First-principles data

When a shorted metal-ferroelectric-metal structure of Pca2_1 Hf₀.₅Zr₀.₅O₂(111) with Ru(0001) as top and bottom electrodes (6 cation planes thick, ordered alloy, hcp Ru strained to fit the film, abrupt single-domain model, polarization counted from cubic fluorite, at the interface that the polarization points away from) is calculated with r²SCAN+rVV10 (remark: not checked against measurements), the distance from the film's outermost cations to the electrode's first plane is 2.89 Å, the buckling of the electrode's first plane is 0.15 Å, the Bader charge of the nearer half of the electrode is 1.36 e/nm², the mean Bader charge of the film's outermost O is -1.24 e and the greatest height of the film's O beyond its outermost cations is 0.98 Å.
When a shorted capacitor of polar (Pca21) Hf0.5Zr0.5O2 (001) between W(110) electrodes (8 cation planes thick, ordered alloy, bcc W strained to fit the film, abrupt single-domain model, polarization counted from cubic fluorite, with 1/2 O added and 1/2 H added for each outermost cation at its top interface, polarized away from the top interface, at the interface that the polarization points toward) is calculated with r²SCAN+rVV10 (remark: not checked against measurements), the distance from the film's outermost cations to the electrode's first plane is 2.55 Å, the buckling of the electrode's first plane is 0.34 Å, the Bader charge of the nearer half of the electrode is -0.08 e/nm², the mean Bader charge of the film's outermost O is -1.26 e and the greatest height of the film's O beyond its outermost cations is 0.89 Å.
We ran r²SCAN+rVV10 on a shorted capacitor of wurtzite GaN (0001) between Mo-ended MoN(0001) electrodes (8 cation planes thick, NiAs-type MoN strained to fit the film, single domain, at the interface that the polarization points toward) (remark: not checked against measurements; an interface reacted; the film reconstructed here) and found that its distance from the film's outermost cations to the electrode's first plane is 2.47 Å, its buckling of the electrode's first plane is 0.06 Å, its Bader charge of the nearer half of the electrode is 7.96 e/nm², its mean Bader charge of the film's outermost N is -1.42 e and its greatest height of the film's N beyond its outermost cations is 1.09 Å.
We ran r²SCAN+rVV10 on a shorted capacitor of polar (Pca21) HfO2 (001) between Ni-ended NiSi2(001) electrodes (8 cation planes thick, fluorite-type NiSi2 strained to fit the film, abrupt single-domain model, polarization counted from cubic fluorite, at the interface that the polarization points away from) (remark: not checked against measurements; the electrode is strained by up to 6.7%) and found that its distance from the film's outermost cations to the electrode's first plane is 2.84 Å, its buckling of the electrode's first plane is 0.00 Å, its Bader charge of the nearer half of the electrode is 1.97 e/nm², its mean Bader charge of the film's outermost O is -1.23 e and its greatest height of the film's O beyond its outermost cations is 1.20 Å.
When a tetragonal P4mm BaTiO₃(001) slab between two Ni-terminated NiAl(001) contacts held at the same potential (16 cation planes thick, ending in TiO2 below and BaO above, CsCl-type NiAl strained to fit the film, abrupt single-domain model, polarized toward the top interface, reached by spontaneous reversal from the opposite polarity, at the interface that the polarization points toward) is calculated with r²SCAN+rVV10 (remark: not checked against measurements), the distance from the film's outermost cations to the electrode's first plane is 2.77 Å, the buckling of the electrode's first plane is 0.15 Å, the Bader charge of the nearer half of the electrode is -1.40 e/nm², the mean Bader charge of the film's outermost O is -1.24 e and the greatest height of the film's O beyond its outermost cations is -0.11 Å.
When a shorted capacitor of wurtzite Al0.67Sc0.33N (0001) between Rh(111) electrodes (8 cation planes thick, ordered alloy with zigzag chains of the rarer cation, fcc Rh strained to fit the film, abrupt single-domain model, at the interface that the polarization points away from) is calculated with r²SCAN+rVV10 (remark: not checked against measurements), the distance from the film's outermost cations to the electrode's first plane is 2.50 Å, the buckling of the electrode's first plane is 0.32 Å, the Bader charge of the nearer half of the electrode is 1.26 e/nm², the mean Bader charge of the film's outermost N is -1.87 e and the greatest height of the film's N beyond its outermost cations is 0.75 Å.
When (0001)-oriented WZ Al₀.₆₇Sc₀.₃₃N between two shorted SrRuO₃(001) electrodes terminated by SrO planes (8 cation planes thick, ordered alloy with zigzag chains of the rarer cation, cubic perovskite SrRuO3 strained to fit the film, abrupt single-domain model, polarity named as it started, at the interface that the polarization points toward) is calculated with r²SCAN+rVV10 (remark: not checked against measurements; the electrode is strained by up to 6.2%; the film didn't stay uniform, so its phase and any polarization are only the starting ones; an electrode reconstructed), the distance from the film's outermost cations to the electrode's first plane is 2.43 Å, the buckling of the electrode's first plane is 0.86 Å, the Bader charge of the nearer half of the electrode is -2.82 e/nm², the mean Bader charge of the film's outermost N is -2.23 e and the greatest height of the film's N beyond its outermost cations is 0.09 Å.
When a shorted FeCAP made of (001)-oriented Pca21 Hf₀.₅Zr₀.₅O₂ and (0001)-oriented, nitrogen-terminated MoN electrodes (8 cation planes thick, ordered alloy, NiAs-type MoN strained to fit the film, abrupt single-domain model, polarization counted from cubic fluorite, at the interface that the polarization points away from) is calculated with r²SCAN+rVV10 (remark: not checked against measurements; the electrode is strained by up to 8.1%; an electrode reconstructed; the film reconstructed here), the distance from the film's outermost cations to the electrode's first plane is 2.25 Å, the buckling of the electrode's first plane is 0.13 Å, the Bader charge of the nearer half of the electrode is -1.71 e/nm², the mean Bader charge of the film's outermost O is -0.82 e and the greatest height of the film's O beyond its outermost cations is 0.99 Å.
We ran r²SCAN+rVV10 on a short-circuited metal-ferroelectric-metal capacitor with (001)-oriented Pca21 Hf₀.₅Zr₀.₅O₂ and RhAl(110) electrodes (8 cation planes thick, ordered alloy, CsCl-type RhAl strained to fit the film, abrupt single-domain model, polarization counted from cubic fluorite, at the interface that the polarization points away from) (remark: not checked against measurements) and found that its distance from the film's outermost cations to the electrode's first plane is 2.77 Å, its buckling of the electrode's first plane is 0.56 Å, its Bader charge of the nearer half of the electrode is 4.27 e/nm², its mean Bader charge of the film's outermost O is -1.42 e and its greatest height of the film's O beyond its outermost cations is 1.71 Å.
When a shorted metal-ferroelectric-metal structure of Pca2_1 Hf₀.₅Zr₀.₅O₂(001) with Mo(110) as top and bottom electrodes (8 cation planes thick, ordered alloy, bcc Mo strained to fit the film, abrupt single-domain model, polarization counted from cubic fluorite, with 1/2 H added for each outermost cation at its top interface, polarized toward the top interface, at the interface that the polarization points toward) is calculated with r²SCAN+rVV10 (remark: not checked against measurements), the distance from the film's outermost cations to the electrode's first plane is 2.61 Å, the buckling of the electrode's first plane is 0.33 Å, the Bader charge of the nearer half of the electrode is 1.31 e/nm², the mean Bader charge of the film's outermost H is -0.51 e, the mean Bader charge of the film's outermost O is -1.26 e and the greatest height of the film's H beyond its outermost cations is 1.38 Å.
We ran r²SCAN+rVV10 on a slab of Pca2_1 Hf₀.₅Zr₀.₅O₂(111) in contact on both sides with the (111) surface of short-circuited rhodium electrodes (8 cation planes thick, ordered alloy, fcc Rh strained to fit the film, abrupt single-domain model, polarization counted from cubic fluorite, at the interface that the polarization points toward) (remark: not checked against measurements) and found that its distance from the film's outermost cations to the electrode's first plane is 2.74 Å, its buckling of the electrode's first plane is 0.18 Å, its Bader charge of the nearer half of the electrode is -1.14 e/nm², its mean Bader charge of the film's outermost O is -1.25 e and its greatest height of the film's O beyond its outermost cations is 0.78 Å.
When a shorted capacitor of polar (Pca21) Hf0.5Zr0.5O2 (111) between Pd(111) electrodes (6 cation planes thick, ordered alloy, fcc Pd strained to fit the film, abrupt single-domain model, polarization counted from cubic fluorite, at the interface that the polarization points toward) is calculated with r²SCAN+rVV10 (remark: not checked against measurements), the distance from the film's outermost cations to the electrode's first plane is 2.73 Å, the buckling of the electrode's first plane is 0.27 Å, the Bader charge of the nearer half of the electrode is -1.20 e/nm², the mean Bader charge of the film's outermost O is -1.25 e and the greatest height of the film's O beyond its outermost cations is 0.81 Å.